amorphous Al2O3 on an amorphous SiO2 substrate, Si atom (bonded to 4 O at 1.59 to 1.83 Å; 2.3 Å from the defect's centre; 2.2 Å into the amorphous SiO2 from the interface) at an O vacancy (charge +2; 3.1 Å into the amorphous SiO2 from the interface) in a stack by PBEsol ΔSCF on HSE06 geometries (remark: atoms' shifts narrowly missed their lab check; one small model of the interface; atoms move off their sites; the frozen core made Si's shifts 12% too large in test molecules) -> screening part of the defect-induced Si 2p core-level shift (same atom, with vs. without the defect) -0.04 eV
Ge(111) terminated with one H per outermost Ge atom, etch step Br2(g) → Br (on a further Ge and a further Ge) + Br (on a further H), with the surface's Ge-Ge and Ge-H parted, which frees HBr (the first reaction of Br2 near the Ge-Ge back bond of (*Ge)GeBr3; once the site has reacted with 2 HBr), in-plane supercell area: 1.25 nm2 by r2SCAN+rVV10 (remark: the saddle may be that of another motion) -> Br-Br distance at the transition state, a bond that the reaction breaks 2.62 Å, lower bound on the imaginary frequency of the transition state 20 cm^-1
reaction Pt(CH3)(Cp)* → Pt(CH3)* + (Cp)* on Pt(111) by r2SCAN+rVV10//rev-vdW-DF2 (remark: this method puts whole depositions too far uphill; an adsorbate's ring lies on the surface, and has nearly left its metal) -> surface reaction energy ΔE, each adsorbate in its own cell -0.23 eV
reaction Al(N(CH3)2)2(Me-amd)* → Al(N(CH3)2)2* + Me-amd* on Al/Cu-terminated η2-CuAl(001) (axes b < c < a), Me-amd: N,N'-dimethylacetamidinate by r2SCAN+rVV10//rev-vdW-DF2 (remark: the same calculation in rev-vdW-DF2 missed its lab check; the barrier may be too low, as DFT didn't follow the whole path) -> activation energy from the adsorbed reactant 0.99 eV, transition-state energy referenced to the vapor-phase reactant -2.37 eV
α-cristobalite SiO2(101) with 4.9 single silanols per nm², etch step (*O)3SiF + HF(g) + H2O(g) → (*O)2SiF2 + *OH + H2O(g) (HF breaking the Si-O back bond, with H2O as the proton's relay; biaxially strained by -2%), 1.57 nm² cell by r2SCAN+rVV10 -> new Si-F bond length in the product 1.58 Å, new O-H bond length in the product 0.97 Å
bixbyite In2O3 [Ia-3], C on O's site next to W on In's site, in its lowest form at each charge by DD-r2SCAN (remark: not checked against measurements) -> ε(3+/+) − Ev 2.18 eV, ∂(ε(+3/+1) − E_VBM)/∂P -16 meV/GPa, pressure coefficient of EC − ε(+3/+1) 51 meV/GPa
a-InGaZnO (In:Ga:Zn = 1:1:2), O atom (bonded to 1 In and 2 Ga; 2.63 Å from the defect) at interstitial H (charge -1; as H on metal; nearest metals Zn at 1.6 Å, In at 1.9 Å, Ga at 2.5 Å, Ga at 3.0 Å and Ga at 3.4 Å) by DFT (r2SCAN) (remark: not checked against measurements; a learned potential made the glass; usually not the lowest form at this charge; includes a lasting rearrangement of the glass; without the cell's charged background, about 0.2 eV higher per unit of positive charge; with the core hole its sign may differ) -> O 1s binding energy shift in the initial-state approximation, relative to the O mean in the pristine film 0.41 eV, initial-state chemical shift of the O 1s XPS binding energy from the same atom's defect-free value 0.15 eV
F-43m InSb host with germanium incorporated at 1.56% of the antimony lattice positions (2.3×10²⁰ cm⁻³), r2SCAN+rVV10-optimized lattice of the undoped material, ordered uncharged dopants by DFT (r2SCAN) (remark: the same calculation in HSE06 missed its lab check) -> spin-orbit correction to the optical mass of the rigid-band host at equal hole concentration 20 %
isolated Mn adatom on Zn(0001) by r2SCAN+rVV10 (remark: functionals disagree on its spin) -> adatom–Zn bond length (shortest) at the lowest-barrier diffusion transition state 2.64 Å, hTS of the easiest hop (zero at the clean surface's outermost atom) 2.09 Å, Bader partial charge at the lowest-barrier hop's transition state 0.39 e, absolute Hirshfeld spin moment of the adatom at the saddle point of the easiest hop 5.20 μB
elementary step *Ti(CH3) → *Ti(CH2) + *H on the Si/Ti-terminated (131) facet of TiSi2 (C54 structure, a < b < c) by harmonic transition-state theory on rev-vdW-DF2 (remark: this method missed its lab check on barriers) -> log10 k_fwd (s⁻¹) at 200 °C 3.1, log10 k_fwd (s⁻¹) at 300 °C 4.7, log10 k_fwd (s⁻¹) at 400 °C 5.9, log10 of the reverse rate constant in s⁻¹ at 300 °C, per site at unit coverages 9.2
In2O3 (Ia-3) with Cl on 1.04% of the O sites (4.8×10²⁰ cm⁻³), periodic array of neutral dopants, at the undoped r2SCAN lattice, no spin-orbit coupling by LAK on r2SCAN geometries (remark: not checked against measurements) -> free-electron density normalized to the dopant density (n/N_dop) 1
polar orthorhombic ZrO2 (space group 29) with cation-site Be at 3.12% and compensating O vacancies on 1.56% of the O sublattice, (001)-oriented film at -2% epitaxial strain, biaxial, one Zr31BeO63 special quasirandom structure, uniform switching through the t-phase by HSE06 on r2SCAN+rVV10 geometries -> calculated band gap (at the transition state) 5.5 eV